First-principles data

compound & case & theory & remark & qB(reacting Al, TS) from Bader charge analysis [e] & qB(reacting H, TS) from Bader charge analysis [e] \\
\hline
amorphous Al2O3 with 7.2 OH per nm² & reaction OH* + HCOOH → O2CH* + H2O, 1.11 nm² cell & r2SCAN+rVV10 & one patch of a glass that a learned potential made; the slab has a lower form & 2.59 & 0.66 \\